At the transition-state theory on CCSD(T)//PBE0-D3(BJ) level, the gas-phase reaction GeMe3(O2CH) → GeHMe3 + CO2 (remark: not checked against measurements) shows a decadic logarithm of k∞ in s⁻¹ at a temperature of 200 °C of -10.0, a decadic logarithm of k∞ in s⁻¹ at a temperature of 300 °C of -6.0 and a decadic logarithm of k∞ in s⁻¹ at a temperature of 400 °C of -3.1.
According to transition-state theory on PBE0-D3(BJ)//ωB97M-V, the gas-phase reaction TaEt5 → TaHEt4 + C2H4 (remark: not checked against measurements; the saddle lies below the separated products) has a decadic logarithm of k∞ in s⁻¹ at a temperature of 200 °C of 1.3, a decadic logarithm of k∞ in s⁻¹ at a temperature of 300 °C of 3.3 and a decadic logarithm of k∞ in s⁻¹ at a temperature of 400 °C of 4.7.
At the transition-state theory on CCSD(T)//PBE0-D3(BJ) level, the gas-phase reaction AlH2(OiPr) → AlH3 + Me2CO (remark: not checked against measurements; the saddle lies below the separated products) shows a decadic logarithm of k∞ in s⁻¹ at a temperature of 200 °C of -3.1, a decadic logarithm of k∞ in s⁻¹ at a temperature of 300 °C of 0.5 and a decadic logarithm of k∞ in s⁻¹ at a temperature of 400 °C of 2.4.
According to transition-state theory on ωB97M-V//PBE0-D3(BJ), the gas-phase reaction GaH2Cl → GaH + HCl (remark: not checked against measurements) has a decadic logarithm of k∞ in s⁻¹ at a temperature of 200 °C of -11.3, a decadic logarithm of k∞ in s⁻¹ at a temperature of 300 °C of -6.9 and a decadic logarithm of k∞ in s⁻¹ at a temperature of 400 °C of -3.8.
At the transition-state theory on ωB97M(2)//PBE0-D3(BJ) level, the gas-phase reaction PtHMe(cod) → Pt(cod) + CH4 (cod: 1,5-cyclooctadiene) (remark: not checked against measurements; the saddle lies below the separated products) shows a decadic logarithm of k∞ in s⁻¹ at a temperature of 200 °C of -2.0, a decadic logarithm of k∞ in s⁻¹ at a temperature of 300 °C of 1.3 and a decadic logarithm of k∞ in s⁻¹ at a temperature of 400 °C of 3.7.
At the transition-state theory on CCSD(T)//PBE0-D3(BJ) level, the gas-phase reaction Zr(OMe)3(OEt) → Zr(OH)(OMe)3 + C2H4 (remark: not checked against measurements) shows a decadic logarithm of k∞ in s⁻¹ at a temperature of 200 °C of -17.2, a decadic logarithm of k∞ in s⁻¹ at a temperature of 300 °C of -11.7 and a decadic logarithm of k∞ in s⁻¹ at a temperature of 400 °C of -7.8.
At the transition-state theory on r2SCAN-D4//PBE0-D3(BJ) level, the gas-phase reaction GaH2Et → GaH + C2H6 (remark: not checked against measurements) shows a decadic logarithm of k∞ in s⁻¹ at a temperature of 200 °C of -9.6, a decadic logarithm of k∞ in s⁻¹ at a temperature of 300 °C of -5.7 and a decadic logarithm of k∞ in s⁻¹ at a temperature of 400 °C of -2.9.
At the transition-state theory on ωB97M-V//PBE0-D3(BJ) level, the gas-phase reaction Ge(NHtBu)4 → Ge(NH2)(NHtBu)3 + Me2C=CH2 (remark: not checked against measurements) shows a decadic logarithm of k∞ in s⁻¹ at a temperature of 200 °C of -16.8, a decadic logarithm of k∞ in s⁻¹ at a temperature of 300 °C of -11.6 and a decadic logarithm of k∞ in s⁻¹ at a temperature of 400 °C of -8.0.
According to transition-state theory on ωB97M(2)//PBE0-D3(BJ), the gas-phase reaction SiCl3(NiPr2) → SiCl3(NHiPr) + propene (remark: not checked against measurements) has a decadic logarithm of k∞ in s⁻¹ at a temperature of 200 °C of -18.0, a decadic logarithm of k∞ in s⁻¹ at a temperature of 300 °C of -12.4 and a decadic logarithm of k∞ in s⁻¹ at a temperature of 400 °C of -8.5.
According to transition-state theory on PBE0-D3(BJ), the gas-phase reaction Si(nPr)Cl3 → SiHCl3 + propene (remark: not checked against measurements) has a decadic logarithm of k∞ in s⁻¹ at a temperature of 200 °C of -21.3, a decadic logarithm of k∞ in s⁻¹ at a temperature of 300 °C of -15.3 and a decadic logarithm of k∞ in s⁻¹ at a temperature of 400 °C of -11.0.
According to transition-state theory on CCSD(T)//PBE0-D3(BJ), the gas-phase reaction Si(tBu)Cl3 → SiHCl3 + Me2C=CH2 (remark: not checked against measurements) has a decadic logarithm of k∞ in s⁻¹ at a temperature of 200 °C of -25.1, a decadic logarithm of k∞ in s⁻¹ at a temperature of 300 °C of -18.4 and a decadic logarithm of k∞ in s⁻¹ at a temperature of 400 °C of -13.6.
At the transition-state theory on ωB97M-V//PBE0-D3(BJ) level, the gas-phase reaction Al(iBu)Cl2 → AlHCl2 + Me2C=CH2 (remark: not checked against measurements) shows a decadic logarithm of k∞ in s⁻¹ at a temperature of 200 °C of -1.3, a decadic logarithm of k∞ in s⁻¹ at a temperature of 300 °C of 1.2 and a decadic logarithm of k∞ in s⁻¹ at a temperature of 400 °C of 2.9.
According to transition-state theory on r2SCAN-D4//PBE0-D3(BJ), the gas-phase reaction Ga(vinyl)Cl2 → GaHCl2 + C2H2 (remark: not checked against measurements) has a decadic logarithm of k∞ in s⁻¹ at a temperature of 200 °C of -14.0, a decadic logarithm of k∞ in s⁻¹ at a temperature of 300 °C of -9.2 and a decadic logarithm of k∞ in s⁻¹ at a temperature of 400 °C of -5.8.
At the transition-state theory on r2SCAN-D4//PBE0-D3(BJ) level, the gas-phase reaction ZnMe(NEtMe) → ZnHMe + MeN=CHMe (remark: not checked against measurements) shows a decadic logarithm of k∞ in s⁻¹ at a temperature of 200 °C of -3.8, a decadic logarithm of k∞ in s⁻¹ at a temperature of 300 °C of -0.8 and a decadic logarithm of k∞ in s⁻¹ at a temperature of 400 °C of 1.4.
According to transition-state theory on r2SCAN-D4//PBE0-D3(BJ), the gas-phase reaction Sn(OEt)2 → Sn(OH)(OEt) + C2H4 (remark: not checked against measurements) has a decadic logarithm of k∞ in s⁻¹ at a temperature of 200 °C of -13.6, a decadic logarithm of k∞ in s⁻¹ at a temperature of 300 °C of -8.9 and a decadic logarithm of k∞ in s⁻¹ at a temperature of 400 °C of -5.5.
At the transition-state theory on CCSD(T)//PBE0-D3(BJ) level, the gas-phase reaction GaH2(OEt) → GaH3 + MeCHO (remark: not checked against measurements; the saddle lies below the separated products) shows a decadic logarithm of k∞ in s⁻¹ at a temperature of 200 °C of -1.5, a decadic logarithm of k∞ in s⁻¹ at a temperature of 300 °C of 1.1 and a decadic logarithm of k∞ in s⁻¹ at a temperature of 400 °C of 2.9.
According to transition-state theory on CCSD(T)//PBE0-D3(BJ), the gas-phase reaction Sc(nPr)3 → ScH(nPr)2 + propene (remark: not checked against measurements; the saddle lies below the separated products) has a decadic logarithm of k∞ in s⁻¹ at a temperature of 200 °C of 4.7, a decadic logarithm of k∞ in s⁻¹ at a temperature of 300 °C of 6.2 and a decadic logarithm of k∞ in s⁻¹ at a temperature of 400 °C of 7.3.
According to transition-state theory on ωB97M-V//PBE0-D3(BJ), the gas-phase reaction SiH3(OPh) → SiH2 + phenol (remark: not checked against measurements) has a decadic logarithm of k∞ in s⁻¹ at a temperature of 200 °C of -22.3, a decadic logarithm of k∞ in s⁻¹ at a temperature of 300 °C of -16.0 and a decadic logarithm of k∞ in s⁻¹ at a temperature of 400 °C of -11.6.
At the transition-state theory on PBE0-D3(BJ) level, the gas-phase reaction SnMe3(NHEt) → SnHMe3 + HN=CHMe (remark: not checked against measurements) shows a decadic logarithm of k∞ in s⁻¹ at a temperature of 200 °C of -13.4, a decadic logarithm of k∞ in s⁻¹ at a temperature of 300 °C of -8.7 and a decadic logarithm of k∞ in s⁻¹ at a temperature of 400 °C of -5.5.
At the transition-state theory on ωB97M(2)//PBE0-D3(BJ) level, the gas-phase reaction ZrEt(OMe)3 → ZrH(OMe)3 + C2H4 (remark: not checked against measurements) shows a decadic logarithm of k∞ in s⁻¹ at a temperature of 200 °C of -3.1, a decadic logarithm of k∞ in s⁻¹ at a temperature of 300 °C of -0.4 and a decadic logarithm of k∞ in s⁻¹ at a temperature of 400 °C of 1.6.
At the transition-state theory on ωB97M-V//PBE0-D3(BJ) level, the gas-phase reaction Ba(OiPr)2 → Ba(OH)(OiPr) + propene (remark: not checked against measurements) shows a decadic logarithm of k∞ in s⁻¹ at a temperature of 200 °C of -14.6, a decadic logarithm of k∞ in s⁻¹ at a temperature of 300 °C of -9.6 and a decadic logarithm of k∞ in s⁻¹ at a temperature of 400 °C of -6.2.
According to transition-state theory on r2SCAN-D4//PBE0-D3(BJ), the gas-phase reaction SiH2I2 → SiI2 + H2 (remark: not checked against measurements) has a decadic logarithm of k∞ in s⁻¹ at a temperature of 200 °C of -13.9, a decadic logarithm of k∞ in s⁻¹ at a temperature of 300 °C of -9.1 and a decadic logarithm of k∞ in s⁻¹ at a temperature of 400 °C of -5.7.
At the transition-state theory on ωB97M(2)//PBE0-D3(BJ) level, the gas-phase reaction Ga(nPr)3 → GaH(nPr)2 + propene (remark: not checked against measurements) shows a decadic logarithm of k∞ in s⁻¹ at a temperature of 200 °C of -1.9, a decadic logarithm of k∞ in s⁻¹ at a temperature of 300 °C of 0.9 and a decadic logarithm of k∞ in s⁻¹ at a temperature of 400 °C of 2.8.
According to transition-state theory on r2SCAN-D4//PBE0-D3(BJ), the gas-phase reaction Ta(NtBu)(NEt2)3 → Ta(NtBu)(NHEt)(NEt2)2 + C2H4 (remark: not checked against measurements) has a decadic logarithm of k∞ in s⁻¹ at a temperature of 200 °C of -16.6, a decadic logarithm of k∞ in s⁻¹ at a temperature of 300 °C of -11.3 and a decadic logarithm of k∞ in s⁻¹ at a temperature of 400 °C of -7.6.
According to transition-state theory on ωB97M-V//PBE0-D3(BJ), the gas-phase reaction TeH(NEtMe) → Te + HNEtMe (remark: not checked against measurements; the products need a change of spin) has a decadic logarithm of k∞ in s⁻¹ at a temperature of 200 °C of -2.7, a decadic logarithm of k∞ in s⁻¹ at a temperature of 300 °C of 0.1 and a decadic logarithm of k∞ in s⁻¹ at a temperature of 400 °C of 2.0.
According to transition-state theory on PBE0-D3(BJ), the gas-phase reaction TiCl3(NMe2) → TiHCl3 + MeN=CH2 (remark: not checked against measurements; the saddle lies below the separated products) has a decadic logarithm of k∞ in s⁻¹ at a temperature of 200 °C of -11.5, a decadic logarithm of k∞ in s⁻¹ at a temperature of 300 °C of -7.2 and a decadic logarithm of k∞ in s⁻¹ at a temperature of 400 °C of -4.1.
At the transition-state theory on ωB97M(2)//PBE0-D3(BJ) level, the gas-phase reaction Zn(NiPr2)2 → Zn(NHiPr)(NiPr2) + propene (remark: not checked against measurements) shows a decadic logarithm of k∞ in s⁻¹ at a temperature of 200 °C of -15.4, a decadic logarithm of k∞ in s⁻¹ at a temperature of 300 °C of -10.3 and a decadic logarithm of k∞ in s⁻¹ at a temperature of 400 °C of -6.7.
According to transition-state theory on CCSD(T)//PBE0-D3(BJ), the gas-phase reaction InH2(NEt2) → InH + HNEt2 (remark: not checked against measurements) has a decadic logarithm of k∞ in s⁻¹ at a temperature of 200 °C of -7.3, a decadic logarithm of k∞ in s⁻¹ at a temperature of 300 °C of -3.7 and a decadic logarithm of k∞ in s⁻¹ at a temperature of 400 °C of -1.2.
According to transition-state theory on CCSD(T)//PBE0-D3(BJ), the gas-phase reaction RuHBr2 → RuBr + HBr (remark: not checked against measurements; the saddle lies below the separated products; spin-orbit coupling is treated only roughly; the program warned about an electronic state) has a decadic logarithm of k∞ in s⁻¹ at a temperature of 200 °C of -8.2, a decadic logarithm of k∞ in s⁻¹ at a temperature of 300 °C of -4.0 and a decadic logarithm of k∞ in s⁻¹ at a temperature of 400 °C of -0.9.
According to transition-state theory on ωB97M(2)//PBE0-D3(BJ), the gas-phase reaction Sn(NEtMe)4 → SnH(NEtMe)3 + MeN=CHMe (remark: not checked against measurements) has a decadic logarithm of k∞ in s⁻¹ at a temperature of 200 °C of -11.4, a decadic logarithm of k∞ in s⁻¹ at a temperature of 300 °C of -7.1 and a decadic logarithm of k∞ in s⁻¹ at a temperature of 400 °C of -4.1.
At the transition-state theory on PBE0-D3(BJ) level, the gas-phase reaction Zr(nPr)(NMe2)3 → ZrH(NMe2)3 + propene (remark: not checked against measurements) shows a decadic logarithm of k∞ in s⁻¹ at a temperature of 200 °C of -1.6, a decadic logarithm of k∞ in s⁻¹ at a temperature of 300 °C of 1.0 and a decadic logarithm of k∞ in s⁻¹ at a temperature of 400 °C of 2.8.
At the transition-state theory on ωB97M(2)//PBE0-D3(BJ) level, the gas-phase reaction La(iBu)3 → LaH(iBu)2 + Me2C=CH2 (remark: not checked against measurements; the saddle lies below the separated products) shows a decadic logarithm of k∞ in s⁻¹ at a temperature of 200 °C of 5.5, a decadic logarithm of k∞ in s⁻¹ at a temperature of 300 °C of 6.9 and a decadic logarithm of k∞ in s⁻¹ at a temperature of 400 °C of 8.0.